DFT results

Formula	Symmetry	Case	experiment	Functional	Result
Co1 Re1 W2	P4_2/mmc	-	-	r²SCAN	largest atomic moment 1.51 μB; magnetisation 0.35 T; size of the spin polarisation at Fermi level 41 %; lead of parallel spins over the best other order 13.6 meV per magnetic atom
Co1 Na2 O4 V1	Pc	-	-	r²SCAN	largest atomic moment 2.30 μB; magnetisation 0.22 T; lead of parallel spins over the best other order 13 meV per magnetic atom
Fe1 Sb2 Y6	P-62m	-	-	GGA-PBE	largest atomic moment 1.74 μB; magnetisation 0.03 T; size of the spin polarisation at Fermi level 26 %; lead of parallel spins over the best other order 18 meV per magnetic atom
Ba1 Ca1 Si1	Pnma	-	-	GGA-PBE	formation energy -0.4 eV/atom
ordered Ba0.5Sr0.5Ag	P4/nmm	-	-	r²SCAN+rVV10	magnetic moment 0.0 μB/atom
Al4 Mo1 Ti4	P2/m	-	-	r²SCAN	formation energy -0.4 eV/atom
Li2ZnSiS4	Pc	gap: HSE06, wavelength: 1030, thickness: 500	-	an independent-particle absorption spectrum (r²SCAN+rVV10, shifted to HSE06's gap)	theoretical height of the onset of absorption above the band gap 0.36 eV; spread of the onset of absorption between polarisations 0.11 eV; absorption coefficient at 1030 nm 0.00 per μm; limiting solar efficiency of a film 500 nm thick 0.0 %; refractive index at 1030 nm 2.13; birefringence at 1030 nm 0.019
cubic ZrC	-	-	shear modulus 166 GPa (polycrystal, 298 K), Young's modulus 400 GPa (B1)	r²SCAN	shear modulus 172 GPa; Young's modulus 413 GPa
Na1 O6 Os1 Sr2	P2_1/c	-	-	r²SCAN	density 6.00 g/cm³; energy above competing phases -40 meV/atom; cohesive energy 5.16 eV/atom; states at Fermi level 0.20 per eV per atom
Br7 Cr3 Se1	P3m1	-	-	r²SCAN+rVV10	volume 25 Å³/atom
Au2 Mn6 Sn1	P4/mmm	-	-	r²SCAN	largest atomic moment 4.05 μB; magnetisation 0.00 T; size of the spin polarisation at Fermi level 0.0 %; lead of parallel spins over the best other order -265 meV per magnetic atom
B2 F2 O3 Sn1	P31m	-	-	r²SCAN+rVV10	density 4.60 g/cm³; energy above competing phases -32 meV/atom; cohesive energy 5.87 eV/atom
Mg(OH)Cl	P63mc	-	-	r²SCAN+rVV10	density 2.54 g/cm³; energy above competing phases 26 meV/atom; cohesive energy 4.13 eV/atom
LiCaBi	Pnma	-	-	HSE06	theoretical least direct gap 1.10 eV
Bi2 O7 Si2	P-1	-	-	r²SCAN	theoretical least direct gap 3.92 eV
As1 Cd1 In1 S1	R3m	-	-	HSE06 with spin-orbit coupling	excess of the least direct gap over the band gap by HSE06 with spin-orbit coupling 0.00 eV; narrowing of HSE06's band gap by spin-orbit coupling 0.13 eV
As2 Au2 Rb2 Zn1	C2/m	-	-	r²SCAN with spin-orbit coupling	band gap with spin-orbit coupling in r2SCAN 1.86 eV
Co1 H3 O5 Ti1	P1	compare: mixture	-	RPBE	volume in RPBE 9.44 Å³ per atom; formation energy in RPBE -1.435 eV per atom
Pb1 Rb1 Sb1	Pnma	-	-	r²SCAN+rVV10	magnetic moment 0.0 μB/atom
Cr4 O12 Ti3 Y1	R-3	-	-	r²SCAN+U	volume 10 Å³/atom
Bi25 Cl27 O24	Pm	-	-	r²SCAN+rVV10	theoretical band gap 2.5 eV
As2 Fe6 Ge1	P-62m	-	-	GGA-PBE	formation energy 0.0 eV/atom
Fe1 Gd1 Ni4 Si3	P4/mmm	-	-	r²SCAN	magnetic moment 1.2 μB/atom
Mg3 P2 Te1	P6_322	-	-	r²SCANh	magnetic moment 0.0 μB/atom